First-principles data

formula & space group & case & functional & remark & result \\
\hline
Ba2Au3SnSb4 & C222 & - & r2SCAN & - & unit-cell parameter a 7.253 Å; cell parameter along the b axis 7.305 Å; c-axis lattice parameter 10.71 Å \\
Ta7Mo & P2/m, monoclinic & Nb_Ta (site 2 of 4), 1 of 28 replaced & r2SCAN & - & unit-cell parameter a 2.857 Å; cell parameter along the b axis 9.243 Å; c-axis lattice parameter 5.454 Å; average of the 8 shortest interatomic distances from the doping site 2.833 Å; relative change in volume per atom -0.020 % \\
(11-20)-oriented La2ZnVO6 surface & R-3, rhombohedral & film thickness 11.1 Å & HSE06 & - & surface energy σ 0.9 J m⁻² \\
(100)-oriented LaPtGe3 surface & P2/m, monoclinic & film thickness 17.0 Å & PET-MAD-S 1.6 (machine-learned potential) & - & surface energy σ 1.0 J m⁻² \\
(110)-oriented TaNbCrFe surface & P4mm, tetragonal & film thickness 4.3 Å & HSE06 & - & magnetic moment per atom 0.8 μB/atom \\
Fe3Ga2SiGe3 & Cmcm, orthorhombic & - & r2SCAN & - & density ρ 7.730 g cm⁻³; mean distance to the closest neighbouring atom 2.411 Å; unit-cell parameter a 3.670 Å; cell parameter along the b axis 12.43 Å; c-axis lattice parameter 10.42 Å; average distance d_avg from Si to the 7 nearest atoms 2.422 Å \\
Hg3Mg6SeS5Te3 & P31m & - & PET-OMat-S (machine-learned potential) & - & bulk modulus K 44 GPa \\
Sr3Ga3Ge2TaO14 & P321, trigonal & V_O^{×} (next to 1 Ga and 1 Ge), 46-atom supercell, elemental reference states & GAM & doubtful: it includes the strain energy of another functional's geometry & E_form 3.4 eV \\